DFT results

Cs3Ac2US6 (C2/m) was studied in r²SCAN+rVV10, where its mean electron mass equals 0.53 m_e.
K2NaInBr6 (P21/c) was studied in r²SCAN+rVV10, where its mean electron mass equals 0.68 m_e.
RbNaAg2Cl4 (I222) was studied in r²SCAN+rVV10, where its mean electron mass equals 0.58 m_e.
Within DFT (r2SCAN), CaMg2P2 (P-3m1, #164) is found to have a mean electron mass of 0.43 m_e.
Ag2MgGaF7 weberite was studied in DFT (r2SCAN), where its mean electron mass equals 0.55 m_e.
C10H17N3O6 (P-1, #2) was studied in r²SCAN+rVV10, where its mean electron mass equals 10.00 m_e.
Within r²SCAN+rVV10, C12H12CdI2N2 (C2/c, #15) is found to have a mean electron mass of 1.10 m_e.
CuInF6 (R-3, #148) was studied in DFT (r2SCAN), where its mean electron mass equals 15.00 m_e.